Calculated properties

G0W0@ωB97X-D3(BJ)//ωB97X-D3(BJ) predicts that gaseous GaCl(NMe3) (name: chloro(trimethylamine)gallium) (remark: not checked against measurements) has an ionization energy of occupied level 14, counted from the highest, degenerate levels grouped of 23.5 eV, an ionization energy of occupied level 15, counted from the highest, degenerate levels grouped of 25.4 eV, an ionization energy of occupied level 16, counted from the highest, degenerate levels grouped of 25.7 eV and an ionization energy of occupied level 17, counted from the highest, degenerate levels grouped of 29.3 eV.

optB86b-vdW predicts that an antiparallel bilayer of GaSe-type InS on ZrSe2 sliding from AbC AccA to AbC BaaB stacking (registry given bottom first, anions in caps, strained to a shared lattice constant a) (remark: not checked against measurements; sensitive to the choice of valence shells) has an interlayer binding energy (in AbC AccA stacking) of 20.41 meV/Å², a sliding barrier out of AbC AccA stacking of 22.09 meV per unit cell, an energy barrier per interface area for sliding out of AbC AccA stacking of 1.753 meV/Å², a sliding barrier out of AbC BaaB stacking of 9.00 meV per unit cell and a peak sliding shear stress from AbC AccA stacking of 350 MPa.

r²SCAN+rVV10//rev-vdW-DF2 gives the reaction WH2Cp2(g) + 2 NH3(g) → W(s) + 4 C2H4(g) + 2 HCN(g) (remark: this method missed its lab check, putting depositions too far uphill) a reaction energy (electronic) of 4.03 eV, a ΔG_rxn (200 °C, each gas at 1 bar) of 1.21 eV, a ΔG_rxn (300 °C, each gas at 1 bar) of 0.66 eV and a ΔG_rxn (400 °C, each gas at 1 bar) of 0.12 eV.

rev-vdW-DF2//r²SCAN+rVV10 predicts that the ligand transfer F* + GaCl3 → Cl* + GaFCl2, which hands Cl to a top Sc atom (originally bonded to 5 F) on ScF3(100) (5-fold-coordinated site) (in-plane supercell area: 1.62 nm2) (remark: r2SCAN+rVV10 missed its lab check on barriers; no saddle was found) has an intrinsic barrier from the adsorbed state of 2.12 eV.

PBE0-D3(BJ)//ωB97X-D3(BJ) predicts that the product complex of the gas-phase protolysis Mo(CH2CHCH2)Cp(CO)2 + H2O2 → Mo(OOH)Cp(CO)2 + CH3CHCH2 (singlet) (remark: not checked against measurements) has a ΔH(298 K) relative to separated reactants of -9.0 kJ/mol.

harmonic transition-state theory on RPBE//rev-vdW-DF2 predicts that the reaction SiH2Cl2* → SiHCl2* + H* on Si-terminated PtSi(011) (axes b < a < c) precovered with 17.7 Pt per nm² (1.58 nm² cell) (remark: an adsorbed state may be short-lived) has a log10 of the reverse rate coefficient in s⁻¹ per surface site at 300 °C, for unit coverages of the reacting species of 1.6.

LAK on r²SCAN geometries gives an In atom (bonded to 5 O; to 6 O without the defect; 2.47 Å from the defect) at an O vacancy with one H 2.8 Å away (charge -1; as H on metal; the missing O was bonded to 2 In and 1 Zn; the metals nearest to the vacant site are In at 1.8 Å, Zn at 1.9 Å, In at 2.5 Å, Zn at 2.7 Å and In at 3.6 Å) in In-Zn-O in the amorphous phase (In:Zn at. ratio 5:1) (remark: such values missed their lab check, which had only other elements; a learned potential made the glass; it may ionize in a larger cell; metals trap two of the electrons, and in HSE06 such forms are almost never as stable as charge +1) a ¹¹⁵In nuclear quadrupole coupling constant (C_Q) of -280 MHz.

PBEsol ΔSCF on r²SCAN+rVV10 geometries gives a Cl atom (bonded to Hf; one of 4 alike) of intact adsorbed HfCl4 on amorphous Si2N2O surface with NH2, OH and NH densities of 1.7, 3.4 and 3.4 nm⁻², respectively (coverage 0.85 × 10¹⁴ cm⁻²) (remark: not checked against measurements; one small patch, and a learned potential made the glass; the surface is metastable, as it has a lower form) a Cl 2p3/2 BE shift (reference: Cl attached to Hf in HfCl4 vapor) of -2.49 eV.

RPBE//rev-vdW-DF2 predicts that the reaction 1/3 [CuCl]3(g) + 1/4 (CH3)2NNH2(g) → Cu(s) + 1/4 CH2NH(g) + 1/4 HCN(g) + HCl(g) (remark: this method missed its lab check, putting depositions too far uphill) has a reaction energy (electronic) of 0.43 eV, a ΔG_rxn (200 °C, each gas at 1 bar) of -0.28 eV, a ΔG_rxn (300 °C, each gas at 1 bar) of -0.40 eV and a ΔG_rxn (400 °C, each gas at 1 bar) of -0.53 eV.

r²SCAN+rVV10 predicts that the band of the O-H stretch of OH bonded to Si (the higher in wavenumber of 2 such; one mode per cell) at the reacting site after the step O-SiMe3* + Si2Cl6 → O-Si(SiCl3)Cl2* + SiMe3Cl (earlier: SiMe3(NMe2) binds at O-H and loses NMe2 as HNMe2; SiCl3 = trichlorosilyl) on hydroxylated (101) face of α-cristobalite SiO2 with 4.9 OH nm⁻² present as single silanols (slab model with a cell area of 1.6 nm²) (remark: the product may have lower forms) has a mean length of the bonds involved in the stretch of 0.960 Å and a Cartesian harmonic force constant k coupling the two atoms along their bond of 50.4 eV/Å².

HSE06 on r²SCAN geometries gives an interstitial gallium impurity in amorphous hydrogenated silicon-rich nitride (SiN:H, 13% H) (charge q = +3, EF − E_VBM = Eg/2, mean of the per-cell minimum-energy sites) (remark: not checked against measurements; the glass is a bond-switching model) a solution energy relative to a free Ga atom of 2.27 eV.

TASK on r²SCAN+rVV10 geometries predicts that a short-circuited Au(001)/KNbO3(001)/Au(001) capacitor with a tetragonal P4mm film (film: 16 cation layers, terminations: NbO2 (bottom) and KO (top), electrodes: fcc Au strained to the film, model: abrupt single-domain, polarization: up, spontaneously reversed from down) (remark: not checked against measurements; sensitive to the k-mesh; a band edge is near the Fermi level in r2SCAN+rVV10, so carriers may spill into the film) has a normal component of the electric field within the film (negative if directed against the polarisation) of 4.7 MV/cm.

r²SCAN-D4/SMD//B3LYP-D4 gives the cleavage of the Ta–O bond by HCl in water for the TaO(OH)2-OTaO(OH)2 cluster model of Ta2O5 (1 M pre-complexed etchant, +3 explicit H2O, new metal-ligand bond forms first) (remark: this method missed its lab check; rough, as its top isn't a saddle; the metal has fewer neighbors than in many solids, so may react far more easily than its film; the metal may hold too few waters; ωB97M-V's barriers on metals are below measured ones; forms with a further bridge, which can be much lower, were left out) a Gibbs free energy barrier at 25 °C (largest rise from the reactants or any preceding minimum, including off-path minima) of 61.4 kJ/mol and a lg(k/s⁻¹) per bond from Eyring theory at 25 °C and c(preassociated etchant) = 1 mol/L of 2.0.

one-shot HSE06 on r²SCAN+rVV10 orbitals and geometries gives a free-standing (001) film of 6 cation layers cut from antipolar orthorhombic (Pbca) HfO2 (indexed on a 10.0 × 5.2 × 5.0 Å cell, at +1.5% biaxial strain, bare) (remark: not checked against measurements; it may have no barrier to the lower form; only metastable) a surface energy σ (mean of both faces, relative to the equally strained crystal) of 1.79 J m-2 and an energy relative to the unstrained bulk monoclinic (P21/c) phase of 577.9 meV per cation.

LAK ΔSCF on r²SCAN geometries gives a Zn atom (with a share of the trapped electrons; neighbours O at 1.93, 2.01 and 2.05 Å; nearest metal Ga at 2.50 Å; 2.74 Å from the defect) at interstitial H (charge -1; as a hydroxyl; nearest metals Zn at 2.4 Å, Zn at 2.4 Å, Zn at 2.6 Å, Zn at 2.7 Å and Zn at 3.2 Å) in Ga-Zn-O in the amorphous phase (Ga:Zn at. ratio 1:1) (remark: not checked against measurements; a learned potential made the glass; metals trap two of the electrons; includes a lasting rearrangement of the glass; without the cell's charged background, about 0.2 eV higher per unit of positive charge) a Zn 2p chemical shift in binding energy, referenced to the average of all Zn sites in the defect-free film of -0.46 eV.

r²SCAN+rVV10 gives the ligand transfer Cl* + Si(CH3)3(NMe2) → NMe2* + SiCl(CH3)3, which hands NMe2 to a top Mg atom (originally bonded to 5 Cl) on MgCl2(10-14) (1.56 nm² cell) (remark: this method missed its lab check on barriers) an intrinsic barrier from the adsorbed state of 2.34 eV, a saddle-point energy relative to the separated reactants of 1.28 eV and a reverse activation energy from the adsorbed products of 0.17 eV.